{"compound": "2H-CuInO2", "method": "revPBE", "calculated smallest direct gap [eV]": 0.625}